We ran HSE on Cl on C's site next to interstitial O in 4H-SiC (space group P63mc) and found that its (+3/+1) defect level above the top of the valence band is 0.55 eV, its (+3/+1) defect level below the bottom of the conduction band is 2.59 eV, its (+1/0) defect level above the top of the valence band is 2.65 eV, its (+1/0) defect level below the bottom of the conduction band is 0.49 eV, its (0/-1) defect level above the top of the valence band is 3.05 eV and its (0/-1) defect level below the bottom of the conduction band is 0.09 eV.

When Ti on Hf's site in monoclinic HfO2 (space group P21/c) is calculated with r²SCAN with HSE06 band edges (remark: further charges may be stable), the ZPL for capture of a valence-band hole (initial charge state -1) is 3.93 eV, the structural relaxation energy after a defect of charge -1 captures a hole is 0.89 eV, the mean energy of the phonons coupled to hole capture by a centre of charge -1 is 72 meV, the lower-bound Huang-Rhys factor for capture of a hole by the defect with charge -1 is 12.4, the classical barrier ΔE<sub>b</sub> for non-radiative hole capture in the -1 charge state is 2.57 eV and the luminescence peak if a centre of charge -1 captures a hole radiatively is 3.04 eV.

When V<sub>O</sub> in tetragonal erbium digermanate (8b (0.03 0.08 0.87), allowed μ<sub>i</sub> giving the lowest defect E<sub>form</sub>) is calculated with r²SCAN with HSE06 band edges (remark: further charges may be stable), the formation energy (charge +2, Fermi level at VBM) is -4.56 eV, the formation energy (charge +1, Fermi level at VBM) is -1.54 eV and the formation energy (charge 0, Fermi level at VBM) is 0.96 eV.

We ran r²SCAN on a randomly substituted solid solution of Zr<sub>5</sub>Si<sub>0.75</sub>Pt<sub>2.25</sub> (space group P6<sub>3</sub>/mcm) and found that its V/N is 20 Å^3/atom.